Calculated properties

Crystal	Space group	Case	Functional	Remark	Result
AsSb3STe2Se3	Cm	Ti substituting for Sb (next to 2 S, 2 Se and 1 Te), 1 in 9	DFT (LDA)	doubtful: the moment doesn't fit the electron count, so bands are partly filled on this k-mesh	net spin moment of the cell 0.899 μB; largest spin moment on one atom 0.752 μB
Al3InP2Sb2	P1	neutral P vacancy (next to 2 Al and 2 In), 32-atom cell	r2SCAN+D3(BJ)	doubtful	net spin moment of the cell 0.333 μB; largest spin moment on one atom 0.026 μB
Al$_{2}$GaIn$_{2}$P$_{5}$	Cm, no. 8	neutral interstitial Al, simulation box of 30 atoms	SCAN	doubtful	net spin moment of the cell 0.106 μB; largest spin moment on one atom 0.008 μB
AlB$_{3}$N$_{4}$	Pm, no. 6	neutral N monovacancy (site 1 of 4), simulation box of 32 atoms	DFT (LDA)	-	net spin moment of the cell 0.999 μB; largest spin moment on one atom 0.051 μB
t-hafnia	-	neutral Li interstitial, simulation box of 24 atoms	DFT (PBEsol)	doubtful	net spin moment of the cell 0.274 μB; largest spin moment on one atom 0.034 μB
GaInO$_{3}$	P6$_{3}$/mmc, no. 194	O-site P (3-fold site), substituted fraction x = 1/18	DFT (PBE)	-	net spin moment of the cell 0.998 μB; largest spin moment on one atom 0.323 μB
C$_{5}$Si$_{4}$Sn	P3m1, no. 156	neutral Si monovacancy (site 2 of 4), simulation box of 30 atoms	PBE0	doubtful: the moment doesn't fit the electron count, so bands are partly filled on this k-mesh	net spin moment of the cell 1.111 μB; largest spin moment on one atom 0.373 μB
lithium antimonide	P6$_{3}$/mmc, no. 194	Li-site Mg (9-fold site), 1.85% Mg doping	DFT (LDA)	doubtful	net spin moment of the cell 0.250 μB; largest spin moment on one atom 0.021 μB
wurtzite aluminum arsenide	P6$_{3}$mc, no. 186	neutral As monovacancy, simulation box of 72 atoms	PBE0	doubtful	net spin moment of the cell 1 μB
Mg$_{6}$S$_{5}$Se	P3m1, no. 156	Se-site Sb, substituted fraction x = 1/4	mBJ	doubtful: the moment doesn't fit the electron count, so bands are partly filled on this k-mesh	net spin moment of the cell 0.778 μB; largest spin moment on one atom 0.254 μB
ZnO	P42/mnm	neutral Zn vacancy, under +3% of biaxial strain in the (001) plane, 32-atom cell	DFT (PBEsol)	doubtful: the moment doesn't fit the electron count, so bands are partly filled on this k-mesh	net spin moment of the cell 1.04 μB; largest spin moment on one atom 0.167 μB
silver iodate	P6$_{3}$, no. 173	I-site W, 16.7% W doping	DFT (r2SCAN)	-	net spin moment of the cell 0.991 μB; largest spin moment on one atom 0.070 μB
hexagonal lanthanum oxysulfide	P$\bar{3}$m1, no. 164	neutral La monovacancy, simulation box of 30 atoms	PBE+D3	doubtful	net spin moment of the cell 0.176 μB; largest spin moment on one atom 0.164 μB
Ga$_{4}$SSe$_{2}$Te	P3m1, no. 156	Se-site P (site 1 of 2), substituted fraction x = 1/8	PBEsol+D3(BJ)	doubtful	net spin moment of the cell 0.331 μB; largest spin moment on one atom 0.028 μB
M'-yttrium tantalate	P2/c, no. 13	neutral Y-on-Ta antisite defect, simulation box of 24 atoms	optB88-vdW	-	net spin moment of the cell 2 μB; largest spin moment on one atom 0.446 μB
rhodium trifluoride	R$\bar{3}$c, no. 167	neutral Rh monovacancy, simulation box of 32 atoms	DFT (r2SCAN)	-	net spin moment of the cell 3 μB; largest spin moment on one atom 0.631 μB